compound; system; theory; remark; result
the aqueous reaction Si(NH2)2(SiH3)(NHSiH3) + H2O → SiH3(NH2) + Si(OH)(NH2)2(SiH3); undissociated molecules at 1 mol/L in pure water, no explicit solvent; PBE0-D3(BJ)/SMD//B3LYP-D4; checked against only a few measurements; reaction Gibbs energy Δ_rG at 25 °C -36.5 kJ/mol
aqueous reaction with reactants H2O and GeF3(SiH3) and products GeF3(OH) and SiH4; 1 M undissociated species in pure water, implicit solvent only; DLPNO-CCSD(T)/CBS//B3LYP-D4 plus ωB97M-V/SMD solvation; checked against only a few measurements; reaction Gibbs energy Δ_rG at 25 °C 5.2 kJ/mol
aqueous reaction CH3COOH + Si(OH)3(OAl(OH)2(H2O)) → Al(OH)2(OC(O)(CH3))(H2O) + Si(OH)4; 1 M undissociated species in pure water, implicit solvent only; r2SCAN-D4/SMD//B3LYP-D4; checked against only a few measurements; reaction Gibbs energy Δ_rG at 25 °C 4.8 kJ/mol
aqueous reaction with reactants H2O and Si(OH)2(OSiH3)2 and products SiH3(OH) and Si(OH)3(OSiH3); 1 M undissociated species in pure water, implicit solvent only; ωB97M-V/C-PCM//B3LYP-D4; checked against only a few measurements; reaction Gibbs energy Δ_rG at 25 °C 6.6 kJ/mol
aqueous reaction with reactants HF and SiH(NH2)2(SiH3) and products SiHF(NH2)2 and SiH4; 1 M undissociated species in pure water, implicit solvent only; LC-ωPBE-D3(BJ)/SMD//B3LYP-D4; "checked against only a few measurements; the continuum hydrates HF too weakly"; reaction Gibbs energy Δ_rG at 25 °C -153.9 kJ/mol
the aqueous reaction HF + Si(GeH3)3(SiH2OH) → SiH2F(OH) + SiH(GeH3)3; undissociated molecules at 1 mol/L in pure water, no explicit solvent; PBE0-D3(BJ)/SMD//B3LYP-D4; "checked against only a few measurements; the continuum hydrates HF too weakly"; reaction Gibbs energy Δ_rG at 25 °C -113.2 kJ/mol
aqueous reaction HF + H8O13Si8 (SMILES O[Si]12O[SiH]3O[SiH]4O[SiH]5O[SiH](O3)O[SiH](O[SiH](O5)O[SiH](O4)O1)O2) → H9FO13Si8 (SMILES O[SiH]1O[SiH]2O[SiH]3O[SiH](O1)O[SiH]1O[SiH](O3)O[SiH](O2)O[Si](O)(F)O1); 1 M undissociated species in pure water, implicit solvent only; r2SCAN-D4/SMD//B3LYP-D4; "checked against only a few measurements; the continuum hydrates HF too weakly"; reaction Gibbs energy Δ_rG at 25 °C -15.9 kJ/mol
aqueous reaction with reactants CH3C(O)OOH and SiH(GeH3)2(SiH3) and products CH3COOH and Si(OH)(GeH3)2(SiH3); 1 M undissociated species in pure water, implicit solvent only; DLPNO-CCSD(T)/CBS//B3LYP-D4 plus ωB97M-V/SMD solvation; checked against only a few measurements; reaction Gibbs energy Δ_rG at 25 °C -406.7 kJ/mol
reaction SiF3(NH2) + H3PO4 → NH3 + SiF3(OP(O)(OH)2) in water; 1 M undissociated species in pure water, implicit solvent only; r2SCAN-D4/SMD//B3LYP-D4; checked against only a few measurements; reaction Gibbs energy Δ_rG at 25 °C -9.7 kJ/mol
the aqueous reaction H2O2 + Si(OH)2(GeH3)2 → Si(OH)2(OOH)(GeH3) + GeH4; undissociated molecules at 1 mol/L in pure water, no explicit solvent; DLPNO-CCSD(T)/CBS//B3LYP-D4 plus ωB97M-V/SMD solvation; checked against only a few measurements; reaction Gibbs energy Δ_rG at 25 °C -83.8 kJ/mol
aqueous reaction with reactants H2O2 and SiCl(SiH3)3 and products HCl and Si(OOH)(SiH3)3; 1 M undissociated species in pure water, implicit solvent only; ωB97M-V/SMD//B3LYP-D4; checked against only a few measurements; "reaction Gibbs energy Δ_rG at 25 °C 35.7 kJ/mol; reaction electronic energy 38.4 kJ/mol"
aqueous reaction with reactants H2O and Si(SiH3)4 and products Si(OH)(SiH3)3 and SiH4; 1 M undissociated species in pure water, implicit solvent only; ωB97M-V/SMD//B3LYP-D4; checked against only a few measurements; "reaction Gibbs energy Δ_rG at 25 °C -47.2 kJ/mol; reaction electronic energy -28.8 kJ/mol"
the aqueous reaction Si(OH)2(OSiH3)(CH2CH2CH2NH2) + H2O → Si(OH)3(CH2CH2CH2NH2) + SiH3(OH); undissociated molecules at 1 mol/L in pure water, no explicit solvent; ωB97M-V/SMD//B3LYP-D4; checked against only a few measurements; "reaction Gibbs energy Δ_rG at 25 °C 8.7 kJ/mol; reaction electronic energy 21.8 kJ/mol"
aqueous reaction with reactants SiF(CH3)2(OSiH3) and HF and products SiF2(CH3)2 and SiH3(OH); 1 M undissociated species in pure water, implicit solvent only; PBE0-D3(BJ)/SMD//B3LYP-D4; "checked against only a few measurements; the continuum hydrates HF too weakly"; reaction Gibbs energy Δ_rG at 25 °C -29.9 kJ/mol
aqueous reaction with reactants CH3C(O)OOH and GeH(OH)(SiH3)2 and products CH3COOH and Ge(OH)2(SiH3)2; 1 M undissociated species in pure water, implicit solvent only; PBE0-D3(BJ)/SMD//B3LYP-D4; checked against only a few measurements; reaction Gibbs energy Δ_rG at 25 °C -367.6 kJ/mol
aqueous reaction with reactants CH3C(O)OOH and Ge(OH)2(SiH3)2 and products CH3COOH and Ge(OH)2(SiH3)(OSiH3); 1 M undissociated species in pure water, implicit solvent only; ωB97M-V/C-PCM//B3LYP-D4; checked against only a few measurements; reaction Gibbs energy Δ_rG at 25 °C -458.5 kJ/mol
aqueous reaction with reactants HF and SiF2(OH)(SiH3) and products SiF3(OH) and SiH4; 1 M undissociated species in pure water, implicit solvent only; DLPNO-CCSD(T)/CBS//B3LYP-D4 plus ωB97M-V/SMD solvation; "checked against only a few measurements; the continuum hydrates HF too weakly"; reaction Gibbs energy Δ_rG at 25 °C -144.6 kJ/mol
aqueous reaction with reactants H2O and Si(OH)3(NHSiF3) and products SiF3(NH2) and Si(OH)4; 1 M undissociated species in pure water, implicit solvent only; DLPNO-CCSD(T)/CBS//B3LYP-D4 plus ωB97M-V/SMD solvation; checked against only a few measurements; reaction Gibbs energy Δ_rG at 25 °C -44.0 kJ/mol
reaction H3PO4 + Si(OSiH3)3(NHSiH3) → SiH3(NH2) + Si(OSiH3)3(OP(O)(OH)2) in water; 1 M undissociated species in pure water, implicit solvent only; ωB97M-V/C-PCM//B3LYP-D4; checked against only a few measurements; reaction Gibbs energy Δ_rG at 25 °C -27.9 kJ/mol
aqueous-phase conversion of H3PO4 and Si(OH)3(OGe(OH)3) to Si(OH)3(OP(O)(OH)2) and Ge(OH)4; 1 M undissociated species in pure water, implicit solvent only; ωB97M-V/SMD//B3LYP-D4; checked against only a few measurements; "reaction Gibbs energy Δ_rG at 25 °C 2.8 kJ/mol; reaction electronic energy 4.0 kJ/mol"
aqueous reaction with reactants SiH(OH)(CH3)(SiH3) and H2O and products Si(OH)2(CH3)(SiH3) and H2; 1 M undissociated species in pure water, implicit solvent only; r2SCAN-D4/SMD//B3LYP-D4; checked against only a few measurements; reaction Gibbs energy Δ_rG at 25 °C -89.0 kJ/mol
H2O(aq) + Y(OH)2(OYF(OH)(H2O))(H2O)(aq) → YF(OH)2(H2O)(aq) + Y(OH)3(H2O)(aq); 1 M undissociated species in pure water, implicit solvent only; LC-ωPBE-D3(BJ)/SMD//B3LYP-D4; checked against only a few measurements; reaction Gibbs energy Δ_rG at 25 °C 43.6 kJ/mol
aqueous reaction HCl + [Si(OH)3(OAl(OH)3)]⁻ → Si(OH)4 + [AlCl(OH)3]⁻; 1 M undissociated species in pure water, implicit solvent only; PBE0-D3(BJ)/SMD//B3LYP-D4; checked against only a few measurements; reaction Gibbs energy Δ_rG at 25 °C -30.4 kJ/mol
reaction H3PO4 + SiF(OH)3 → HF + Si(OH)3(OP(O)(OH)2) in water; 1 M undissociated species in pure water, implicit solvent only; r2SCAN-D4/SMD//B3LYP-D4; "checked against only a few measurements; the continuum hydrates HF too weakly"; reaction Gibbs energy Δ_rG at 25 °C 44.6 kJ/mol